compound; symmetry; case; measured; theory; result
tialite (Al2O5Ti); -; -; formation enthalpy = -2625.5 kJ/mol (298 K); DFT (r2SCAN); energy of formation -3.29 eV per atom
trigonal CdGeSe2Sn2Te3Zn; P3m1, trigonal; -; -; DFT (r2SCAN); bulk modulus 40 GPa
triclinic B2HgO5Sr; P-1, triclinic; -; -; DFT (r2SCAN); volume 13.7 Å³ per atom
triclinic MnO2Tl; P-1, triclinic; -; -; r2SCAN+U; "shear modulus 12 GPa; Young's modulus 32 GPa"
Ti4Sb2O; I4/mmm; -; -; DFT (r2SCAN); energy of formation -1.12 eV per atom
hexagonal Hf3N8V4; P63/mmc, hexagonal; -; -; hybrid DFT (HSE06); calculated band gap 0.34 eV
monoclinic B6Nb5Ni2Tc; Cm, monoclinic; -; -; DFT (r2SCAN); volume 10.9 Å³ per atom
orthorhombic Sb2ScZr; Pmma, orthorhombic; -; -; r2SCAN+rVV10; "shear modulus 48 GPa; Young's modulus 121 GPa"
tetragonal Ag2CdGeS4; P-42m, tetragonal; temperature: 900, bands: hse06, carriers: holes, doping: 19; -; r2SCAN's bands fitted to HSE06's (with spin-orbit coupling); band gap of the bands used, in HSE06 with spin-orbit coupling 1.43 eV
Zr2TiO3; P-6; gap: HSE06, wavelength: 365, period: 100, width: 30, height: 150; -; Meep, on r2SCAN; "wire grid's extinction ratio at 365 nm 23.0 dB; wire grid's transmittance at 365 nm 65 %"
orthorhombic CdCs2Sn; Cmcm, orthorhombic; -; -; r2SCAN+rVV10; energy of formation -0.31 eV per atom
WC-type TeZr(11-20) surface; -; -; -; DFT (r2SCAN); work function 3.65 eV